| crystal | space group | system | functional | remark | result |
|---|---|---|---|---|---|
| cubic antiperovskite InNi<sub>3</sub>C | - | - | vdW-DF3-opt2 | - | density of states within about 0.2 eV of the Fermi level 0.450 states/eV per atom |
| AuCu2Zn | I4/mmm | - | r2SCAN+rVV10+SOC | - | density of states within about 0.2 eV of the Fermi level 0.276 states/eV per atom; mean Fermi velocity 11.69 10⁵ m/s |
| TaNiGe | P-6m2 | - | HSE06 | - | density of states within about 0.2 eV of the Fermi level 0.322 states/eV per atom; mean Fermi velocity 3.967 10⁵ m/s |
| La<sub>3</sub>CdO | Pm-3m | - | PBEsol | doubtful | density of states within about 0.2 eV of the Fermi level 0.651 states/eV per atom |
| AlInAu<sub>2</sub>Pd<sub>2</sub>Ti<sub>2</sub> | P-4m2 | - | optB88-vdW | - | density of states within about 0.2 eV of the Fermi level 0.604 states/eV per atom |
| Sn<sub>2</sub>InFe<sub>3</sub> | P6/mmm | - | optPBE-vdW | not the ground state | density of states within about 0.2 eV of the Fermi level 0.616 states/eV per atom; spin polarisation near the Fermi level -23.93 %; largest spin moment on one atom 1.988 μB |
| AlCo<sub>2</sub>Si<sub>2</sub> | P-3m1 | (0001) biaxial strain, ε = +1% | PBEsol | - | density of states within about 0.2 eV of the Fermi level 0.308 states/eV per atom; energy relative to the unstrained cell 2.804 meV/atom; mean in-plane stress, positive in tension 3.626 GPa |
| LiY<sub>2</sub>Mg | P4mm | - | HSE06 | - | density of states within about 0.2 eV of the Fermi level 1.087 states/eV per atom; mean Fermi velocity 2.642 10⁵ m/s |
| MgAgSn | F-43m | - | vdW-DF | - | density of states within about 0.2 eV of the Fermi level 0.357 states/eV per atom; mean Fermi velocity 9.834 10⁵ m/s; Drude plasma energy (mean over directions) 6.585 eV; resistivity times mean free path, ρλ (mean over directions) 12.04 10⁻¹⁶ Ω m² |
| CuAg<sub>2</sub>Si | P4/mmm | - | vdW-DF3-opt1 | - | density of states within about 0.2 eV of the Fermi level 0.316 states/eV per atom; mean Fermi velocity 9.340 10⁵ m/s |
| GaRh3 | I4/mmm | - | WC | - | density of states within about 0.2 eV of the Fermi level 0.822 states/eV per atom; mean Fermi velocity 2.244 10⁵ m/s |
| Nb5Ga | P2/m | -1.5% uniaxial strain along [100] | PBEsol | doubtful: it relaxed to a cell whose proportions differ from the given one's by over 8% | density of states within about 0.2 eV of the Fermi level 0.866 states/eV per atom; energy relative to the unstrained cell 1.756 meV/atom; uniaxial stress, positive in tension -1.933 GPa |
| PtTa | Cmcm | (010) biaxial strain, ε = -3% | LDA | - | density of states within about 0.2 eV of the Fermi level 0.925 states/eV per atom; mean Fermi velocity 4.103 10⁵ m/s |
| Al<sub>2</sub>Ru<sub>3</sub>W | P4/mmm | (100) biaxial strain, ε = +1% | vdW-DF3-opt1 | - | density of states within about 0.2 eV of the Fermi level 0.547 states/eV per atom |
| NiCuTe | F-43m | at 15 GPa | TM | - | density of states within about 0.2 eV of the Fermi level 0.423 states/eV per atom; mean Fermi velocity 7.163 10⁵ m/s |
| HfWZr2C4 | Pmmm | - | r2SCAN | - | density of states within about 0.2 eV of the Fermi level 0.310 states/eV per atom |
| Au<sub>2</sub>MoMg | P4/mmm | - | v2-sregTM | - | density of states within about 0.2 eV of the Fermi level 0.509 states/eV per atom; mean Fermi velocity 5.570 10⁵ m/s |
| Au<sub>2</sub>Se | P-3m1 | - | LDA | - | density of states within about 0.2 eV of the Fermi level 0.544 states/eV per atom; mean Fermi velocity 8.714 10⁵ m/s |
| Cu<sub>4</sub>As | I4/m | uniaxial strain ε = -1.2% along [110] | HSE06 | - | density of states within about 0.2 eV of the Fermi level 0.242 states/eV per atom; energy relative to the unstrained cell 0.427 meV/atom; uniaxial stress, positive in tension -0.666 GPa |
| CrNb<sub>6</sub> | C2/m | - | WC | - | density of states within about 0.2 eV of the Fermi level 1.272 states/eV per atom |
| Al<sub>5</sub>Ga<sub>3</sub> | Cmmm | - | r2SCAN | - | density of states within about 0.2 eV of the Fermi level 0.369 states/eV per atom |
| ScCu2Al | Fm-3m | - | HSE06 | - | density of states within about 0.2 eV of the Fermi level 0.288 states/eV per atom; mean Fermi velocity 7.310 10⁵ m/s |
| PbNb<sub>2</sub>C | P6<sub>3</sub>/mmc | - | r2SCAN+rVV10 | - | density of states within about 0.2 eV of the Fermi level 0.413 states/eV per atom |
| Al<sub>3</sub>Ta | P4/mmm | - | HSE06 | - | density of states within about 0.2 eV of the Fermi level 0.281 states/eV per atom; mean Fermi velocity 8.876 10⁵ m/s |